DFT results

crystal  case  theory  remark  result
the reaction HCN* → CN* + H* on Rh(211)  -  rev-vdW-DF2  this method missed its lab check  activation barrier relative to the adsorbed reactant 0.38 eV; TS energy vs. gas-phase reactant -1.86 eV
the reaction Ru(C2H5)Cp(CO)* → Ru(C2H5)(Cp)* + CO* on Ru(0001)  -  RPBE//rev-vdW-DF2  -  activation barrier relative to the adsorbed reactant 0.02 eV
reaction star-C4* → CCC* + C* on Si-terminated MnP-type RhSi(011) (axes b < a < c)  star-C4: three bare carbon atoms around a fourth  rev-vdW-DF2  this method missed its lab check  activation barrier relative to the adsorbed reactant 1.00 eV
reaction Mo(acac)* → Mo(CH3C(O)CHC(CH2)O)* + H* on Mo(111)  acac: acetylacetonate  optB88-vdW//rev-vdW-DF2  the same calculation in rev-vdW-DF2 missed its lab check  activation barrier relative to the adsorbed reactant 0.52 eV
reaction TiCpCl* → TiCl* + (Cp)* on Si-terminated C54-TiSi2(111) precovered with 8.8 Si per nm²  1.36 nm² cell  optB88-vdW//rev-vdW-DF2  the same calculation in rev-vdW-DF2 missed its lab check on clean surfaces' barriers; the saddle is mainly another motion than the bond's breaking  activation barrier relative to the adsorbed reactant 1.26 eV; reverse barrier referenced to the products adsorbed separately 0.33 eV
SiF2CH3* → CH3* + SiF2* on Si-terminated tetragonal MoSi2(112)  -  r2SCAN+rVV10//rev-vdW-DF2  the same calculation in rev-vdW-DF2 missed its lab check; only an estimate, as no saddle converged  activation barrier relative to the adsorbed reactant 0.78 eV
the reaction CCC* → C2* + C* on Si-terminated CoSi2(111)  -  optB88-vdW//rev-vdW-DF2  the same calculation in rev-vdW-DF2 missed its lab check; the surface itself rearranges  activation barrier relative to the adsorbed reactant 0.85 eV
the reaction Ti(N(CH3)2)(NH2)(Cp)* → Ti(N(CH3)2)Cp(NH)* + H* on N/Ti-terminated TiN(100)  -  RPBE//rev-vdW-DF2  -  activation barrier relative to the adsorbed reactant 0.98 eV
the reaction W(CH3)3* → W(CH3)2* + CH3* on Si-terminated tetragonal WSi2(112)  -  rev-vdW-DF2  this method missed its lab check; the saddle has no imaginary mode on a rigid slab; further bonds break past the saddle  activation barrier relative to the adsorbed reactant 0.21 eV
H2O_ads → OH_ads + H_ads on aluminum-terminated theta-phase CuAl2(001)  -  r2SCAN+rVV10//rev-vdW-DF2  the same calculation in rev-vdW-DF2 missed its lab check  activation barrier relative to the adsorbed reactant 0.34 eV; TS energy vs. gas-phase reactant -0.36 eV
breakdown of Ir(CH2CHCH2)2(CH2CCH2) already adsorbed on iridium (211) into Ir(CH2CHCH2)2* and CH2CCH2*  -  optB88-vdW//rev-vdW-DF2  the same calculation in rev-vdW-DF2 missed its lab check  activation barrier relative to the adsorbed reactant 0.09 eV
cleavage of one H atom from adsorbed Hf(NH) to form HfN* and H* on the Hf/N termination of HfN(100)  -  r2SCAN+rVV10//rev-vdW-DF2  the same calculation in rev-vdW-DF2 missed its lab check; the program warned about an electronic state; the barrier may be too low, as DFT didn't follow the whole path  activation barrier relative to the adsorbed reactant 0.88 eV
conversion of the SiCl3OC(CH3)(CHC(CH3)(O)) adsorbate to acetylacetonate and SiCl3 adspecies at the Ru/Si-terminated (110) surface of the CsCl-type phase of RuSi  acac: acetylacetonate  optB88-vdW//rev-vdW-DF2  the same calculation in rev-vdW-DF2 missed its lab check; a lower, chelated state may have been missed; DFT didn't follow the whole path  activation barrier relative to the adsorbed reactant 0.79 eV
the reaction cyclo[CCCH2CHCHCHCHCH]* → CH2CHCHCHCHCHCC* on Cu(111)  -  optB88-vdW//rev-vdW-DF2  the same calculation in rev-vdW-DF2 missed its lab check  activation barrier relative to the adsorbed reactant 0.66 eV